compound & case & theory & remark & shortest bond length W-W [Å] & longest bond length W-W [Å] & bond length W-C (to the adsorbate) [Å] \\
\hline
bare W(110) & surface W atom (bonded to 10 W, and to C of the adsorbate; level with the adsorbate-free surface's top heavy atom; one of 2 alike) beside reacted HfCp2Me2 (split into C10H10Hf (on W) and 2 × CH3 (on W)), coverage 0.88 per nm² & r2SCAN+rVV10 & other products may be lower & 2.62 & 3.24 & 2.24 \\